{"compound": "NbReP", "space_group": "Pnma", "system": "keeping the NbMnP lattice", "method": "GGA-PBE", "density of states N(E) averaged over approximately E_F ± 0.4 eV [states/eV per atom]": 0.721}